Relaxed structures from a DFT study of one Cs atom on free-standing pristine monolayer GaSe

They can include metastable forms and reference structures, such as a clean host or a free molecule. Learned potentials proposed many of the starting structures, and made any amorphous part.

A slab (CsGa32Se32, net moment 1 μB), relaxed in r2SCAN+rVV10:
65
Lattice="15.0029 0 0 -7.5014 12.9929 0 0 0 19" pbc="T T F"
Se 1.884 1.089 5.747
Se 13.117 1.089 5.745
Se 7.5 10.817 5.748
Se 5.63 1.081 5.762
Se 9.369 1.081 5.763
Se -0.001 4.349 5.751
Se 3.751 4.338 5.764
Se 7.499 4.331 5.776
Se 11.249 4.338 5.762
Se -1.874 7.581 5.772
Se 1.872 7.581 5.771
Se 5.62 7.575 5.763
Se 9.38 7.575 5.761
Se -3.737 10.82 5.752
Se -0.001 10.825 5.773
Se 3.734 10.819 5.752
Ga -0.002 2.176 6.871
Ga 3.759 2.171 6.9
Ga 7.499 2.165 6.925
Ga 11.242 2.171 6.898
Ga -1.877 5.415 6.921
Ga 1.874 5.416 6.919
Ga 5.624 5.415 6.927
Ga 9.376 5.415 6.924
Ga -3.752 8.661 6.919
Ga -0.001 8.662 6.926
Ga 3.748 8.661 6.92
Ga 7.501 8.651 6.899
Ga -5.619 11.906 6.875
Ga -1.875 11.91 6.92
Ga 1.873 11.91 6.923
Ga 5.616 11.906 6.872
Ga 0 2.2 9.303
Ga 3.798 2.195 9.336
Ga 11.199 2.195 9.334
Ga 7.499 8.604 9.334
Ga -5.598 11.894 9.307
Ga 5.595 11.892 9.303
Ga 7.501 2.171 9.364
Ga -1.879 5.418 9.36
Ga 1.876 5.417 9.358
Ga 5.628 5.412 9.366
Ga 9.372 5.411 9.363
Ga -3.749 8.659 9.358
Ga -0.002 8.662 9.361
Ga 3.749 8.658 9.358
Ga -1.872 11.909 9.359
Ga 1.869 11.91 9.361
Se 13.116 1.089 10.445
Se 7.499 10.815 10.448
Se 1.884 1.09 10.451
Se 5.626 1.082 10.525
Se 9.374 1.083 10.526
Se -0.002 4.324 10.521
Se 3.749 4.332 10.526
Se 7.5 4.332 10.527
Se 11.25 4.332 10.525
Se -1.877 7.58 10.524
Se 1.875 7.579 10.522
Se 5.624 7.579 10.527
Se 9.377 7.578 10.524
Se -3.758 10.831 10.521
Se -0.002 10.827 10.525
Se 3.756 10.831 10.522
Cs 7.492 12.991 13.255

A slab (CsGa32Se32, net moment 1 μB), relaxed in r2SCAN+rVV10:
65
Lattice="15.0029 0 0 -7.5014 12.9929 0 0 0 19" pbc="T T F"
Se 1.883 1.063 5.734
Se 5.623 1.069 5.749
Se 9.359 1.069 5.749
Se 13.102 1.063 5.73
Se -0.009 4.338 5.734
Se 3.75 4.325 5.747
Se 11.234 4.325 5.743
Se 7.492 10.805 5.741
Se 7.492 4.321 5.769
Se -1.886 7.576 5.751
Se 1.866 7.575 5.75
Se 5.618 7.568 5.768
Se 9.365 7.568 5.763
Se -3.754 10.81 5.75
Se -0.009 10.817 5.759
Se 3.735 10.809 5.75
Ga -0.009 2.154 6.826
Ga 3.749 2.158 6.884
Ga 7.492 2.152 6.911
Ga 11.232 2.159 6.879
Ga -1.892 5.409 6.898
Ga 1.873 5.407 6.887
Ga 5.618 5.404 6.931
Ga 9.366 5.404 6.917
Ga -3.76 8.65 6.911
Ga -0.01 8.652 6.905
Ga 3.741 8.65 6.912
Ga 7.492 8.65 6.915
Ga -5.634 11.888 6.897
Ga -1.885 11.898 6.906
Ga 1.866 11.899 6.918
Ga 5.615 11.888 6.881
Ga 0.004 2.163 9.249
Ga 3.772 2.18 9.318
Ga 7.499 2.16 9.347
Ga 11.194 2.181 9.313
Ga -1.917 5.423 9.338
Ga 1.902 5.412 9.322
Ga -3.755 8.653 9.347
Ga -0.016 8.656 9.339
Ga 3.75 8.653 9.348
Ga 5.615 11.841 9.315
Ga -5.631 11.854 9.336
Ga -1.884 11.888 9.341
Ga 5.625 5.405 9.373
Ga 9.358 5.398 9.354
Ga 7.485 8.644 9.352
Ga 1.865 11.896 9.356
Se 1.869 1.073 10.441
Se 13.116 1.069 10.411
Se 5.615 1.071 10.498
Se 9.371 1.074 10.513
Se -0.005 4.318 10.45
Se 3.735 4.315 10.522
Se 7.497 4.314 10.525
Se 11.242 4.315 10.518
Se -1.884 7.572 10.514
Se 1.865 7.565 10.498
Se 5.616 7.573 10.524
Se 9.369 7.568 10.507
Se -3.755 10.813 10.517
Se -0.014 10.813 10.511
Se 3.746 10.816 10.516
Se 7.489 10.816 10.519
Cs -0.045 2.114 13.27

A slab (CsGa32Se32, net moment 1 μB), relaxed in r2SCAN+rVV10:
65
Lattice="15.0029 0 0 -7.5014 12.9929 0 0 0 19" pbc="T T F"
Se 1.816 7.528 5.602
Se -0.076 10.806 5.602
Se 5.627 1.082 5.705
Se 9.387 1.129 5.677
Se 13.1 1.072 5.745
Se -0.021 4.3 5.745
Se 3.748 4.336 5.705
Se 7.5 4.333 5.713
Se -1.908 7.564 5.718
Se 5.669 7.569 5.679
Se -3.791 10.829 5.747
Se 3.693 10.797 5.654
Se 7.475 10.814 5.746
Se 1.848 1.069 5.781
Se 11.245 4.318 5.756
Se 9.359 7.585 5.758
Ga 3.706 8.596 6.731
Ga 1.793 11.91 6.731
Ga 3.754 2.17 6.849
Ga 1.859 5.416 6.847
Ga -0.006 8.661 6.805
Ga -1.884 11.899 6.848
Ga -0.054 2.14 6.913
Ga 11.263 2.149 6.923
Ga 7.511 2.167 6.857
Ga -1.885 5.408 6.893
Ga 5.629 5.425 6.858
Ga 9.369 5.412 6.888
Ga -3.763 8.661 6.894
Ga 7.49 8.685 6.924
Ga -5.678 11.88 6.917
Ga 5.539 11.863 6.998
Ga 3.763 8.601 9.15
Ga 0.02 8.676 9.247
Ga 1.828 11.955 9.15
Ga -0.069 2.155 9.345
Ga 3.814 2.204 9.27
Ga 7.528 2.177 9.293
Ga -1.874 5.421 9.324
Ga 5.647 5.435 9.294
Ga 9.386 5.422 9.311
Ga 1.889 5.454 9.281
Ga -3.746 8.664 9.324
Ga -5.674 11.857 9.35
Ga -1.836 11.905 9.282
Ga 11.297 2.147 9.372
Ga 7.505 8.716 9.374
Se 4.03 10.99 9.576
Se 1.916 1.109 10.387
Se 5.65 1.085 10.446
Se 3.762 4.354 10.446
Se 1.903 7.637 10.429
Se 0.062 10.826 10.429
Se 9.38 1.045 10.451
Se 7.505 4.335 10.465
Se 0.038 4.367 10.457
Se 11.245 4.351 10.479
Se -1.841 7.601 10.451
Se 5.593 7.605 10.451
Se 9.388 7.567 10.478
Se -3.702 10.846 10.459
Se 13.134 1.234 10.682
Se 7.637 10.758 10.692
Ga 5.259 11.698 11.697
Cs 0.43 0.28 13.398

A slab (CsGa32Se32, net moment 1 μB), relaxed in r2SCAN+rVV10:
65
Lattice="15.0029 0 0 -7.5014 12.9929 0 0 0 19" pbc="T T F"
Se 0.042 4.429 5.836
Se 11.271 4.436 5.834
Se 1.934 1.109 5.887
Se 5.656 1.13 5.947
Se 9.382 1.109 5.909
Se 13.16 1.167 5.936
Se 3.793 4.375 5.937
Se -1.854 7.647 5.932
Se 1.911 7.641 5.935
Se 5.689 7.63 5.92
Se 9.399 7.65 5.948
Se -3.717 10.876 5.941
Se 0.038 10.895 5.931
Se 7.532 4.379 5.96
Se 3.806 10.935 5.96
Se 7.514 10.903 6.066
Ga 0.07 2.263 6.996
Ga 11.251 2.278 6.997
Ga -1.846 5.454 7.032
Ga 1.897 5.457 7.047
Ga 3.811 8.755 6.998
Ga 3.765 2.196 7.085
Ga 7.541 2.199 7.094
Ga 5.655 5.478 7.091
Ga 9.429 5.475 7.077
Ga -3.729 8.723 7.107
Ga 0.023 8.734 7.061
Ga 7.538 8.715 7.148
Ga -5.573 11.969 7.136
Ga -1.846 11.952 7.094
Ga 1.921 11.951 7.113
Ga 5.655 12.066 7.343
Ga 0.021 2.193 9.411
Ga 11.285 2.225 9.411
Ga 3.847 8.747 9.41
Ga 3.762 2.173 9.523
Ga 7.54 2.187 9.526
Ga 1.888 5.345 9.481
Ga -1.846 5.432 9.475
Ga 5.649 5.437 9.526
Ga 9.443 5.443 9.512
Ga -3.732 8.707 9.544
Ga -0.027 8.752 9.487
Ga -1.864 11.944 9.527
Ga 7.579 8.74 9.58
Ga -5.621 11.912 9.566
Ga 1.906 11.922 9.56
Se 13.14 0.876 10.065
Se 1.905 7.596 10.533
Se 7.558 10.846 10.646
Se 1.863 1.129 10.674
Se 5.652 1.119 10.685
Se 9.447 1.126 10.664
Se 0.005 4.333 10.658
Se 3.772 4.349 10.682
Se 11.311 4.342 10.666
Se 7.543 4.368 10.666
Se -1.833 7.596 10.655
Se 5.629 7.619 10.691
Se 9.434 7.57 10.708
Se 3.745 10.789 10.727
Se -3.696 10.864 10.711
Se 0.003 10.871 10.705
Ga 3.368 8.845 12.527
Cs 5.932 12.495 13.166

A slab (CsGa32Se32, net moment 1 μB), relaxed in r2SCAN+rVV10:
65
Lattice="15.0029 0 0 -7.5014 12.9929 0 0 0 19" pbc="T T F"
Se 3.595 10.707 6.512
Se 7.654 10.707 6.513
Se 1.795 7.517 6.675
Se 5.625 7.478 6.698
Se 9.456 7.516 6.674
Se 5.626 1.096 6.838
Se 3.721 4.271 6.781
Se 7.528 4.271 6.78
Se -1.877 7.593 6.827
Se -3.745 10.863 6.8
Se -0.01 10.862 6.797
Se 1.758 1.151 7.002
Se 9.493 1.151 7
Se -0.05 4.296 6.959
Se 11.301 4.293 6.962
Se 13.129 1.066 7.123
Ga 5.625 11.6 7.52
Ga 3.712 8.575 7.785
Ga 7.539 8.573 7.786
Ga 5.625 5.33 7.907
Ga 1.888 5.425 7.938
Ga 9.362 5.423 7.937
Ga -3.775 8.677 7.932
Ga 0.021 8.677 7.931
Ga -5.673 11.883 7.931
Ga 1.916 11.883 7.928
Ga 3.746 2.152 8.029
Ga 7.506 2.153 8.029
Ga -1.877 11.928 7.983
Ga -1.876 5.478 8.082
Ga -0.038 2.249 8.325
Ga 11.291 2.243 8.327
Ga 5.622 10.214 9.588
Ga 5.625 5.288 10.337
Ga 3.679 8.485 10.251
Ga 7.575 8.479 10.25
Ga 1.946 5.529 10.354
Ga 9.305 5.525 10.354
Ga -3.787 8.731 10.369
Ga 0.033 8.733 10.369
Ga -5.716 11.863 10.366
Ga 1.96 11.868 10.362
Ga -1.876 11.951 10.408
Cs 13.144 0.029 10.494
Ga 3.709 2.141 10.46
Ga 7.541 2.141 10.461
Ga -1.877 5.596 10.513
Ga -0.066 2.538 10.835
Ga 11.32 2.528 10.836
Se 5.625 7.468 11.41
Se 3.758 10.619 11.426
Se 7.495 10.609 11.432
Se -3.789 10.89 11.523
Se 0.037 10.889 11.524
Se 1.798 1.048 11.599
Se 9.45 1.047 11.599
Se 5.625 1.094 11.608
Se 3.732 4.331 11.554
Se 7.517 4.331 11.554
Se 1.873 7.63 11.569
Se 9.379 7.624 11.57
Se -1.877 7.779 11.569
Se 0.126 4.744 11.69
Se 11.124 4.736 11.686
Se 13.129 2.284 12.488

A slab (CsGa32Se32, net moment 1 μB), relaxed in r2SCAN+rVV10:
65
Lattice="15.0029 0 0 -7.5014 12.9929 0 0 0 19" pbc="T T F"
Ga 5.634 11.906 5.826
Se 13.135 1.297 7.227
Se 3.57 10.715 7.227
Se 7.698 10.715 7.227
Se -1.868 7.575 7.445
Se 1.881 1.078 7.504
Se 5.634 1.083 7.461
Se 9.387 1.078 7.504
Se 0.026 4.346 7.504
Se 3.762 4.325 7.461
Se 7.506 4.325 7.461
Se 11.242 4.346 7.503
Se 1.876 7.551 7.504
Se 5.634 7.578 7.504
Se 9.392 7.551 7.504
Se -3.718 10.83 7.504
Se -0.017 10.83 7.503
Ga -0.052 2.149 8.578
Ga 11.32 2.149 8.578
Ga 3.77 2.169 8.629
Ga 7.498 2.168 8.629
Ga -1.868 5.428 8.628
Ga 1.9 5.4 8.644
Ga 5.634 5.396 8.629
Ga 9.368 5.4 8.644
Ga -3.727 8.649 8.628
Ga -0.008 8.649 8.628
Ga 3.739 8.716 8.578
Ga 7.529 8.716 8.578
Ga -5.659 11.861 8.578
Ga -1.867 11.926 8.644
Ga 1.924 11.861 8.578
Cs 5.634 11.906 9.715
Ga -0.007 2.153 11.049
Ga 11.276 2.153 11.049
Ga 3.759 8.676 11.049
Ga 7.509 8.676 11.049
Ga -5.634 11.898 11.049
Ga 1.899 11.897 11.049
Ga 3.779 2.174 11.06
Ga 7.489 2.174 11.06
Ga -1.868 5.428 11.056
Ga 1.904 5.398 11.057
Ga 5.634 5.386 11.06
Ga 9.364 5.398 11.057
Ga -3.727 8.649 11.056
Ga -0.008 8.649 11.056
Ga -1.867 11.93 11.057
Se 1.883 1.079 12.183
Se 5.634 1.086 12.244
Se 9.385 1.079 12.183
Se 0.017 4.327 12.188
Se 3.764 4.324 12.244
Se 7.504 4.324 12.244
Se 11.251 4.327 12.188
Se -1.868 7.575 12.247
Se 1.888 7.568 12.188
Se 5.634 7.575 12.183
Se 9.38 7.568 12.188
Se -3.738 10.831 12.188
Se 0.004 10.831 12.188
Se 13.136 1.292 12.458
Se 3.575 10.717 12.458
Se 7.693 10.717 12.457
Ga 5.634 11.906 13.174

A slab (CsGa32Se32, net moment 1 μB), relaxed in r2SCAN+rVV10:
65
Lattice="15.0029 0 0 -7.5014 12.9929 0 0 0 19" pbc="T T F"
Cs 13.154 2.49 5.844
Ga 5.651 11.949 6.982
Se 3.602 10.707 8.065
Se 7.7 10.704 8.064
Se 5.65 7.549 8.238
Se 1.857 1.102 8.312
Se 5.649 1.073 8.3
Se 9.441 1.102 8.313
Se 3.765 4.311 8.304
Se 7.535 4.311 8.304
Se -1.852 7.542 8.315
Se 1.879 7.518 8.295
Se 9.421 7.517 8.295
Se -3.71 10.825 8.295
Se 0.007 10.824 8.295
Se -0.004 4.284 8.383
Se 11.304 4.284 8.383
Se 13.151 0.795 9.002
Ga 5.65 5.415 9.438
Ga -3.735 8.656 9.443
Ga 0.032 8.655 9.444
Ga 3.786 8.686 9.369
Ga 7.514 8.685 9.369
Ga -5.657 11.875 9.394
Ga 1.954 11.875 9.395
Ga 3.773 2.147 9.465
Ga 7.526 2.147 9.465
Ga -1.852 5.42 9.544
Ga 1.913 5.402 9.489
Ga 9.387 5.401 9.489
Ga -1.851 11.892 9.46
Ga 0.062 2.147 9.624
Ga 11.236 2.147 9.624
Ga 3.783 8.693 11.807
Ga 7.516 8.693 11.806
Ga -5.62 11.91 11.839
Ga 1.916 11.911 11.84
Ga 5.649 11.982 11.761
Ga 3.767 2.154 11.901
Ga 7.532 2.154 11.901
Ga 1.895 5.419 11.92
Ga 5.65 5.424 11.868
Ga 9.404 5.419 11.92
Ga -3.731 8.669 11.873
Ga 0.027 8.668 11.873
Ga -1.852 11.912 11.881
Ga 0.056 2.214 12.038
Ga 11.243 2.214 12.039
Ga -1.852 5.423 11.981
Se 5.65 1.082 13.047
Se 3.786 4.332 13.039
Se 7.514 4.332 13.039
Se 1.926 7.608 13.008
Se 5.65 7.602 12.981
Se 9.374 7.608 13.008
Se -3.741 10.835 13.012
Se 0.037 10.835 13.012
Se 3.775 10.833 12.987
Se 7.523 10.834 12.985
Se 1.933 1.05 13.092
Se 9.366 1.05 13.093
Se 13.151 1.119 13.107
Se -1.852 7.616 13.06
Se 0.042 4.391 13.156
Se 11.258 4.391 13.156

A slab (CsGa32Se32, net moment 1 μB), relaxed in r2SCAN+rVV10:
65
Lattice="15.0029 0 0 -7.5014 12.9929 0 0 0 19" pbc="T T F"
Cs 7.281 12.76 5.831
Ga 3.372 8.995 6.49
Se 9.417 1.131 8.326
Se 0.035 4.386 8.347
Se 11.276 4.415 8.332
Se 9.408 7.636 8.348
Se 3.784 10.825 8.347
Se -0.012 10.882 8.333
Se 1.898 1.116 8.416
Se 5.648 1.129 8.356
Se 3.783 4.368 8.359
Se 7.535 4.39 8.371
Se -1.846 7.635 8.376
Se 5.649 7.644 8.383
Se -3.742 10.876 8.357
Se 13.135 1.069 8.548
Se 1.915 7.626 8.484
Se 7.384 10.943 8.756
Ga -0.036 2.207 9.532
Ga 3.792 2.207 9.536
Ga 7.549 2.201 9.498
Ga 11.303 2.236 9.49
Ga 1.898 5.386 9.546
Ga -1.848 5.453 9.515
Ga 5.653 5.458 9.527
Ga 9.427 5.483 9.518
Ga -3.737 8.719 9.526
Ga -0.017 8.759 9.545
Ga 1.912 11.936 9.453
Ga -1.875 11.954 9.517
Ga 7.571 8.725 9.561
Ga 3.837 8.766 9.632
Ga -5.614 11.917 9.586
Ga 5.713 11.958 11.739
Ga 7.549 2.203 11.927
Ga 11.284 2.24 11.913
Ga 1.936 11.951 11.896
Ga 0.056 2.238 11.954
Ga 3.778 2.206 11.971
Ga -1.837 5.452 11.953
Ga 1.906 5.457 11.98
Ga 5.661 5.476 11.964
Ga 9.436 5.473 11.954
Ga -3.722 8.72 11.969
Ga 0.034 8.729 11.971
Ga 3.813 8.728 12.044
Ga 7.561 8.669 11.987
Ga -1.839 11.949 11.955
Ga -5.538 11.963 12.002
Se 13.166 1.132 13.024
Se 1.917 1.147 13.147
Se 5.673 1.131 13.094
Se 9.421 1.119 13.068
Se 0.035 4.395 13.137
Se 3.793 4.379 13.115
Se 7.546 4.373 13.079
Se 11.294 4.383 13.121
Se -1.836 7.626 13.099
Se 1.905 7.63 13.113
Se 0.06 10.897 13.095
Se 3.809 10.916 13.074
Se 7.553 10.867 13.066
Se 5.675 7.61 13.169
Se 9.44 7.611 13.154
Se -3.674 10.865 13.162
